Simulation summary

r2SCAN+rVV10 gives the reaction Ta-O + HCl → Ta-Cl + H-O of one molecule with one Ta-O bond in non-crystalline Ta2O5 (in the transition state of attack at Ta bonded to 5 O, leaving O bonded to 3 Ta at 100° and 141° to the reacting bond, a single 2.01 Å bond selected for low TS energy) (remark: a learned potential made the glass; the attacked bond doesn't fully break) a Bader charge of the attacked Ta of 2.91 e, a Bader charge of the leaving O of -1.28 e, a Bader charge of the molecule's Cl of -0.52 e and a Bader charge of the transferred H of 0.49 e. r2SCAN+rVV10 gives the reaction Ta-N + H2 → Ta-H + H-N of one molecule with one Ta-N bond in non-crystalline Ta3N5 (at one 2.2 Å bond picked for a low transition state and for a low product, with the attacked Ta bonded to 6 N, and the leaving N to 3 Ta at angles of 94° and 172° to the bond, at the transition state) (remark: a learned potential made the glass; the attacked bond doesn't fully break) a Bader charge of the attacked Ta of 2.57 e, a Bader charge of the leaving N of -1.44 e, a Bader charge of the molecule's attacking H of -0.31 e and a Bader charge of the transferred H of 0.22 e.